Simulation summary

Within HSE06 ΔSCF on r2SCAN geometries, a Zn atom (with a share of the trapped electrons; neighbours O at 1.90, 1.96 and 2.00 Å; nearest metal Ga at 2.53 Å; 1.83 Å from the defect) at an O vacancy with one H 2.1 Å away (charge -1; as H on metal; the missing O was bonded to 1 Ga and 3 Zn; the metals nearest to the vacant site are Ga at 1.7 Å, Zn at 1.8 Å, Zn at 2.0 Å, Zn at 2.6 Å and Zn at 2.7 Å) in amorphous InGaZnO4 (cooled at 270 K/ps) (remark: not checked against measurements; a learned potential made the glass; it may ionize in a larger cell; metals trap two of the electrons, and in HSE06 such forms are almost never as stable as charge +1; includes a lasting rearrangement of the glass; without the cell's charged background, about 0.2 eV higher per unit of positive charge) is found to have a Zn 2p BE shift vs. mean Zn BE of the defect-free film of -1.31 eV.
Within transition-state theory on RPBE//r2SCAN+rVV10, the reaction O-AlMe(OiPr)* + H2O → O-Al(OH)(OiPr)* + CH4 (co-reactant's ligand exchange; following O-H* + AlMe2(OiPr) → O-AlMe(OiPr)* + CH4; the grafted Al is bonded to one O and one OH of the surface) on hydroxylated monoclinic HfO2(-111), with 2.3 terminal OH and 2.3 bridging OH per nm² (1.31 nm² cell) (remark: r2SCAN+rVV10 missed its lab check on barriers; a higher saddle may lie on the way; the barrier may be largely the molecule's release from another site) is found to have a log10(rate/s⁻¹) per free site from the gas at 1 Torr, 300 °C of -8.9, a log10(rate/s⁻¹) per free site from the gas at 1 Torr, 400 °C of -7.3, a log k (base 10, s⁻¹) referenced to the adsorbed state, T = 100 °C of -11.3, a log k (base 10, s⁻¹) referenced to the adsorbed state, T = 200 °C of -6.3, a log k (base 10, s⁻¹) referenced to the adsorbed state, T = 300 °C of -3.0 and a log k (base 10, s⁻¹) referenced to the adsorbed state, T = 400 °C of -0.7.
2H-stacked MoTe2 (P63/mmc) in which selenium substitutes for 1% of the tellurium atoms (impurity density 2.6×10²⁰ cm⁻³) (bulk layered crystal, periodic array of neutral dopants, at the undoped r2SCAN+rVV10 lattice, no spin-orbit coupling) was studied in TASK on r2SCAN+rVV10 geometries (remark: not checked against measurements), where its K electron valley energy relative to the conduction band bottom in the undoped host equals 0.026 eV, its change on doping in the energy of the conduction valley at K relative to the band edge equals -0.011 eV, its depth of the valence valley at K below the valence band edge in the undoped host equals 0.038 eV and its shift on doping of the K hole-valley depth below the valence band maximum equals 0.007 eV.
Within RPBE, an ordered alloy formed by replacing 1 out of every 16 Ru atoms with Re in Ru [P63/mmc] (neutral Ru15Re cell of symmetry P-6m2, in tension along [0001], other stresses relaxed) (remark: not checked against measurements; earlier instabilities weren't tested; the pure host has one before its peak) is found to have an ideal tensile strength (ITS, first local maximum in true stress) of 39.8 GPa and an engineering strain corresponding to the ideal tensile strength of 11.1 %.
Within GGA-PBEsol, a Cr-on-Ga substitution in beta-Ga2O3 (octahedral Ga site, charge +1, 2 unpaired electrons) (remark: its small supercell probably lowers the symmetry; sensitive to a small gap between the defect's levels) is found to have an on-site spring constant k_min of chromium in the most compliant direction of 21.6 eV/Å², an on-site IFC of Cr (intermediate axis) of 22.9 eV/Å² and a maximum principal value of the onsite force-constant tensor Φ_ii of the chromium atom of 25.1 eV/Å².
Within GGA-PBEsol, atomic carbon adsorbed on the (111) surface of cubic Rh [Fm-3m] (unreconstructed, with the B step (close-packed, with a triangular microfacet), on the vicinal (332) surface with terraces 12.3 Å wide, one C per 8.0 Å of step, with C in the terrace's middle, in an hcp hollow, bonded to 3 Rh of the terrace) (remark: converged only to about 0.04 eV) is found to have a work function change relative to the clean surface of 0.14 eV.
Within PBEsol with a finer k-mesh on r2SCAN+rVV10 geometries, a shorted capacitor of polar (Pca21) Hf0.5Zr0.5O2 (001) between Ti-ended TiN(111) electrodes (8 cation planes thick, ordered alloy, rock-salt TiN strained to fit the film, abrupt single-domain model, polarization counted from cubic fluorite, with Sc in place of all the outermost cations and 1/2 O removed for each outermost cation at its top interface) (remark: not checked against measurements) is found to have an energy difference between polarization states (up minus down) of -0.49 J m-2.
The band of the antisymmetric deformation of CH3 bonded to Al (8 modes per cell) at the reacting site after the step O-SiMe3* + Al2Me6 → O-Al2Me5* + SiMe4 (earlier: SiMe3(NMe2) binds at O-H and loses NMe2 as HNMe2) on OH-terminated α-cristobalite SiO2(101) with 4.9 single Si-OH groups per nm² (1.6 nm² cell) was studied in GGA-PBEsol (remark: not checked against measurements; the product may have lower forms), where its IR band intensity per simulation cell (electric field along the surface normal) equals 7.8 km/mol.
Interstitial Ar diffusion in orthorhombic Rh1 Si1 [Pnma] (at rest Ar takes a site of Si and pushes that atom out, in the fastest direction, along [010]) was studied in PBEsol + harmonic transition-state theory on rescaled r2SCAN geometries and vibrations (remark: not checked against measurements; the small cell strains the interstitial, raising its energy; the small cell strains the saddle, raising its energy; one saddle of the network is mostly a move of host atoms, with an assumed prefactor; a lower path may have been missed; most of the impurity would be trapped at vacancies, so a measured diffusivity would be lower), where its log10 of the diffusion coefficient in m²/s at 100 °C equals -28.0, its log10 of the diffusion coefficient in m²/s at 400 °C equals -18.5, its log10 of the diffusion coefficient in m²/s at 800 °C equals -14.1, its diffusion activation energy Q (from the slope of the Arrhenius plot at 400 °C) equals 1.57 eV and its log₁₀[D₀/(m² s⁻¹)] at 400 °C equals -6.8.
The complex formed by a Zn substitutional and a S substitutional in c-Si (charge +1, spin 1/2, about Cs symmetry, nucleus: Si with 4 Si at 2.35 to 2.37 Å, 2.36 Å from the atom with the most spin, mean of 2 alike) was studied in HSE (remark: probably depends on the cell's size; the isotropic part lacks core polarization), where its smallest-magnitude principal value of the ²⁹Si hyperfine tensor equals -0.72 MHz, its intermediate-magnitude principal value of the ²⁹Si hyperfine tensor equals -1.68 MHz and its largest-magnitude principal value of the ²⁹Si hyperfine tensor equals -17.6 MHz.
Within RPBE-D3(0) on r2SCAN+rVV10 geometries, Si/graphene (one Si atom, pristine free-standing sheet) (remark: r2SCAN+rVV10 missed the one such barrier measured; bonds of the sheet break open; the atom probably desorbs more easily than it passes; assumes that the spin changes freely; partly strain, at r2SCAN+rVV10's lattice constant) is found to have a barrier height for translocation through the sheet starting from where it lands of 6.04 eV.
A Zr atom (bonded to 6 O at 2.10 to 2.22 Å; 2.2 Å from the defect's centre; 2.6 Å into the amorphous ZrO2 from the interface) at an O vacancy (charge 0; 1.9 Å into the amorphous ZrO2 from the interface) in a stack of amorphous ZrO2/amorphous Al2O3 heterostructure was studied in PBEsol ΔSCF on HSE06 geometries (remark: atoms' shifts narrowly missed their lab check; one small model of the interface), where its E_B − ⟨E_B⟩ for Zr 3d (average taken inside the amorphous ZrO2 without the defect) equals -0.76 eV, its Zr 3d binding energy shift due to initial-state effects, relative to the line averaged over the interior of the amorphous ZrO2 before the defect is introduced equals -0.27 eV and its Zr 3d binding energy shift arising from final-state effects, relative to the average line inside the amorphous ZrO2 in the absence of the defect equals -0.49 eV.